According to PBEsol, TiIr3O8 (P2) has a bulk modulus of 256 GPa.

At the r2SCAN+rVV10 level, Cs2FeVSe4 (P4222) (remark: the magnetic order is undecided) shows a net magnetic moment of 0.00 μB/atom.

At the r2SCAN+rVV10 level, Be3Bi2P4 (C2/c) shows a net magnetic moment of 0.00 μB/atom.

At the r²SCAN level, Sc2Zr2Ta7C9 (R-3m) shows a formation energy of -0.82 eV/atom.